Computed values

Crystal & Symmetry & System & Functional & Surface energy γ̄ (mean of top and bottom surfaces) [J m-2] & Directionally averaged mean tensile surface stress f [N/m] \\
\hline
cubic Ti$_{3}$AuH$_{3}$ (1 0 0) & Pm$\bar{3}$n & Ti$_{2}$AuH$_{2}$-terminated, with TiH beneath and, on the other side, TiH-terminated, with Ti$_{2}$AuH$_{2}$ beneath & r2SCAN & 2.14 & 1.4 \\